{"compound": "LuIn8As9", "space_group": "Cm", "system": "middle pair", "method": "r²SCAN0+SOC", "remark": "doubtful: it includes the strain energy of another functional's geometry", "binding energy Eb of the defect pair (negative for attraction) [eV]": -0.028}
{"compound": "CrN", "space_group": "I4/mmm", "experiment": "CrN (orthorhombic, Pnma): ordered moment = 2.4 μB (for Cr)", "method": "vdW-DF-cx", "highest spin moment of any atom [μB]": 2.330}
{"compound": "Ti3AlO", "space_group": "Cmcm", "system": "(110) surface, 5.8 Å film", "method": "WC", "DOS near EF (about ±0.2 eV) [states/eV per atom]": 1.074}
{"compound": "zinc-blende BeS", "space_group": "F-43m", "system": "Bi substituting for S, 1 in 27", "method": "TASK", "total spin moment per cell [μB]": 0.993, "highest spin moment of any atom [μB]": 0.346}
{"compound": "CaPd2Zn2", "space_group": "P4/mbm", "system": "In substituting for Pd, 1 in 12", "method": "GGA-PBEsol", "remark": "doubtful", "substitution energy [eV]": 1.48}
{"compound": "ZrNi2Si2", "space_group": "I4/mmm", "system": "In substituting for Si, 1 in 10", "method": "PET-OMAD-S (machine-learned potential)", "substitution energy [eV]": 2.49}
{"compound": "Sc4Zr5(101) surface", "space_group": "I4/mmm", "system": "8.1 Å film", "method": "WC", "remark": "doubtful: it includes the strain energy of another functional's geometry", "surface energy [J m-2]": 1.63}
{"compound": "HfAuAl", "space_group": "F-43m", "system": "neutral gold-on-aluminum antisite, 48-atom cell", "method": "r²SCAN", "average displacement of first-nearest-neighbor atoms away from the defect site [Å]": 0.160, "largest host-atom relaxation distance [Å]": 0.160}
{"compound": "B2 TmCd", "method": "GGA-PBEsol", "DOS near EF (about ±0.2 eV) [states/eV per atom]": 4.410, "Fermi-surface average of vF [10⁵ m/s]": 0.867, "electron spin polarization in an energy window around EF [%]": -86.46, "highest spin moment of any atom [μB]": 1.287}
{"compound": "ZrO2", "space_group": "Pca2_1", "experiment": "ZrO2 (phase not stated): band gap = 5.8 eV (gate oxide)", "method": "HSE", "computed maximum gap around the Fermi energy [eV]": 5.500, "computed ε(lowest unoccupied) − ε(highest occupied) [eV]": 5.500}
{"compound": "La2Zr2O5Te2", "space_group": "I4/mmm", "system": "(101) surface, 8.1 Å film", "method": "r²SCAN", "E_vac − E_VBM [eV]": 3.52}
{"compound": "RuFeIr3(100) surface", "space_group": "C2/m", "system": "9.7 Å film", "method": "DFT-LDA", "magnetic moment per atom [Bohr magnetons per atom]": 0.43}
{"compound": "Zn3SbI3", "space_group": "Pm", "system": "neutral zinc self-interstitial, 28-atom cell, from the pure elements", "method": "HSE", "remark": "doubtful: it includes the strain energy of another functional's geometry", "formation energy [eV]": 1.73}
{"compound": "V2RhPd2", "space_group": "I4/mmm", "system": "(110) surface, 3.8 Å film", "method": "GGA-PBEsol", "DOS near EF (about ±0.2 eV) [states/eV per atom]": 1.196}
{"compound": "Y4AsPSe2", "space_group": "P2/m", "method": "r²SCAN", "DOS near EF (about ±0.4 eV) [states/eV per atom]": 0.312}
{"compound": "A15 Nb3Ir", "system": "rhenium atom occupying an iridium lattice site, 1 in 8", "method": "HSE", "remark": "doubtful", "substitution energy [eV]": 1.09}
{"compound": "HfZrC", "space_group": "P3m1", "method": "GGA-PBEsol", "c13 [GPa]": 56.76, "c33 [GPa]": 242.6, "c44 [GPa]": 26.06, "ν (Hill average)": 0.298, "polycrystalline longitudinal elastic wave velocity vl [km/s]": 4.750, "transverse elastic wave velocity in the polycrystal [km/s]": 2.548}
{"compound": "AgTaO3(100) surface", "space_group": "P4/mbm", "system": "5.5 Å film", "method": "GW (G0W0@r²SCAN)", "computed bandgap [eV]": 4.61}
{"compound": "Hf4ZrSe10", "space_group": "C2/m", "method": "DFT-LDA", "computed Eg (direct) [eV]": 0.719}
{"compound": "Ba2SiO2S2(010) surface", "space_group": "P2_1/m", "system": "15.1 Å film", "method": "r²SCAN", "surface energy [J m-2]": 0.52}
{"compound": "H2MnOCl2(100) surface", "space_group": "Pnma", "system": "4.4 Å film", "method": "r²SCAN", "highest spin moment of any atom [μB]": 4.350}
{"compound": "Hf2CoAu", "space_group": "P2_1/m", "method": "DFT-LDA", "DOS near EF (about ±0.2 eV) [states/eV per atom]": 0.579}
{"compound": "NiAuIn4(101) surface", "space_group": "P4/mmm", "system": "3.7 Å film", "method": "r²SCAN+rVV10", "DOS near EF (about ±0.2 eV) [states/eV per atom]": 0.646}
{"compound": "LaIr4Ge6", "system": "slab model of the (001) surface, about 9 Å thick (on the ordered crystal's own axes), with Sn for the outermost Ge", "method": "SG4", "work function φ [eV]": 4.39}
{"compound": "Hf2Sn2S3Se5", "space_group": "P3m1", "system": "bismuth atom occupying a selenium lattice site (site 3 of 5), 1 in 15", "method": "DFT-LDA", "remark": "doubtful: the moment doesn't fit the electron count, so bands are partly filled on this k-mesh", "total spin moment per cell [μB]": 0.738, "highest spin moment of any atom [μB]": 0.161}
{"compound": "Hf2ZrC2N", "space_group": "P-3m1", "system": "(11-20) surface, 9.8 Å film", "method": "r²SCAN", "average nearest-neighbor distance [Å]": 2.184, "distance between the top and bottom atomic planes of the slab [Å]": 8.132, "closest atom–atom distance [Å]": 2.130}
{"compound": "MgZn3S4", "space_group": "Cm", "system": "aluminum atom occupying a zinc lattice site (site 1 of 3), 1 in 12", "method": "HSE", "remark": "doubtful: it includes the strain energy of another functional's geometry", "substitution energy [eV]": 1.53}
{"compound": "SnGeSi6", "space_group": "P3m1", "system": "neutral vacancy on the germanium sublattice, 32-atom cell, from the pure elements", "method": "PET-OMat-S (machine-learned potential)", "formation energy [eV]": 3.38}
{"compound": "Cu3VSTe3", "space_group": "R3m", "method": "DFT-LDA", "remark": "doubtful: it includes the strain energy of another functional's geometry", "E_f [eV/atom]": -0.29}
{"compound": "MgCu2TiS4", "space_group": "I-4", "method": "AM05", "atomic volume [Å^3/atom]": 19.3}
{"compound": "zinc-blende ZnPo", "system": "neutral vacancy on the zinc sublattice, 32-atom cell, Po-rich", "method": "r²SCAN", "formation energy [eV]": 0.98}
{"compound": "Cu3Ge(100) surface", "space_group": "I4/mmm", "system": "11.0 Å film", "experiment": "Cu3Ge (ε1 (orthorhombic), Pmmn): work function = 4.47 eV (film, epitaxial on c-plane sapphire, twinned, average over surface, KPFM)", "method": "r²SCAN", "work function φ [eV]": 4.67}